First-principles data

At the DD-PBE0 on HSE06 geometries level, germanium on the hafnium site in HZO [Pc] (polar orthorhombic phase, Hf and Zr in alternate (001) planes, charge -1, spin 1/2, about C1 symmetry, nucleus: Zr with 7 O at 2.06 to 2.29 Å, 3.45 Å from the atom with the most spin) (remark: this charge is never the stable one; the isotropic part lacks core polarization) shows an axial ⁹¹Zr hyperfine coupling b (A∥ = a + 2b) of -0.72 MHz.
According to PBEsol on HSE06 geometries, a pair made of chlorine on the oxygen site and an oxygen vacancy in m-zirconium oxide (charge -2, spin 1/2, on the O site with 4 Zr at a mean 2.21 Å and the O site with 3 Zr at a mean 2.09 Å, about C1 symmetry, nucleus: Zr with 6 O at 2.08 to 2.28 Å, 3.28 Å from the atom with the most spin) (remark: hardly checked against measurements for such a metal; the orbital term is left out, and may be large; the isotropic part lacks core polarization) has an axial ⁹¹Zr hyperfine coupling b (A∥ = a + 2b) of 3.76 MHz.